Simulation summary

Crystal; Space group; Functional; Result
GaSc2In2N5; C2/m, no. 12; r2SCAN; compression modulus 201 GPa
YGa4AlP6; P3m1, no. 156; vdW-DF3-opt1; E_form -0.49 eV per atom